DFT results

According to DFT-r2SCAN, BrSY (space group Pnma) has a V/N of 25.7 Å³/atom.

According to DFT-PBEsol, YTh3 (space group P-6m2) has a V/N of 30.5 Å³/atom.